Calculated properties

- Si(111) capped by a monolayer of F, one on each topmost Si, etch step (*Si)SiF3 + Br(g) → *Si• + SiBrF3(g) (Br• breaking the last Si-Si back bond; once the site has reacted with 2 F2), surface area of 1.15 nm² per cell: transition-state theory on HSE06-D3(BJ)//r2SCAN+rVV10 (remark: this method missed its lab check on barriers; an adsorbed atom starts beneath the surface; its electronic state is in doubt; semilocal DFT tends to lower or remove radicals' barriers) log10 of the rate coefficient in s⁻¹ for crossing the activation barrier from the adsorbed state, 25 °C 3.8
- non-crystalline In-Ga oxide of metal composition In:Ga = 1:1, Ga atom (bonded to 5 O at 1.81 to 2.09 Å), undefected host, quenched structure no. 8: r2SCAN with semicore states (remark: such values missed their lab check; a learned potential made the glass) gallium-71 quadrupolar coupling C_Q -17.0 MHz
- W/Ag(2 ML)/W(110) with the overlayer pseudomorphic, single adatom: PBEsol (remark: not checked against measurements; the adatom is metastable, as it's lower once it enters or rearranges the surface; the added element's arrangement is assumed) lowest-barrier direction's hop activation energy 0.442 eV, adatom–surface atom exchange barrier, Eex 0.762 eV
- nitrided SiO2 on the polar faces of 4H-SiC, Si atom (bonded to 1 H at 1.46 Å, 2 O at 1.62 to 1.65 Å and 1 N at 1.72 Å; bonded to the added H; 1.8 Å into the amorphous SiO2 from the interface at the Si face (0001) of 4H-SiC) at an O vacancy with added H (charge 0; spin moment 1 μB; 1.6 Å into the amorphous SiO2 from the interface at the Si face (0001) of 4H-SiC) in a stack: PBEsol ΔSCF on HSE06 geometries (remark: atoms' shifts narrowly missed their lab check; one small model of the interface; the mean of any spin-split line; a lower structure may be missing; the frozen core made Si's shifts 12% too large in test molecules) Si 2p core-level shift (CLS) referenced to the same atom in the defect-free cell -0.56 eV
- magnesium aluminum oxide spinel (Fd-3m), Ni_i defect: HSE06 (remark: a lower state may be missing; less sure for a partly filled d or f shell; a charge may not be stable; the host's gap may be too narrow; this method missed its lab check) trap level Et − Ev (0/2−) 7.09 eV, trap depth Ec − Et (0/2−) 0.09 eV
- tetragonal Ru2Al3 (I4/mmm), He bound to the Al vacancy, lowest among symmetry-inequivalent Al sites, He coordinated by 9 Al + 5 Ru, incl. vacancy formation, μ(He) from gaseous He, μ(Al) from elemental Al: PBEsol on rescaled r2SCAN geometries (remark: not checked against measurements) E_sol (no ZPE) 4.71 eV, energy of solution corrected for zero-point vibrations using r2SCAN frequencies 4.80 eV
- HfSiO4 (I41/amd), Al on Si's site next to B on Si's site, charge -1, spin 1/2, about Cs symmetry, nucleus: O with 1 B at 1.62 Å and 2 Hf at 2.31 to 2.36 Å, with the most spin: HSE06 a_iso(¹⁷O) -53.4 MHz, electron–nuclear dipolar coupling constant T for ¹⁷O (A∥ = A_iso + 2T) -127 MHz, eQV_zz/h at the ¹⁷O nucleus -13.3 MHz, EFG asymmetry parameter η 0.47, spin density integrated over the atom's Voronoi cell 0.849 electrons, s-projected spin magnetization within the atom's PAW sphere 0.013 electrons
- CaTiO3 perovskite with 2 Bi on Ca sites and 1 calcium vacancy per 8 f.u., lowest-energy configuration found, zero stress, space group Pm, pseudocubic axes with a ≤ b ≤ c: r2SCAN+rVV10 (remark: not checked against measurements) unit cell parameter a 3.819 Å, unit cell parameter b 3.820 Å, lattice parameter c 3.837 Å, V/f.u. 55.98 Å³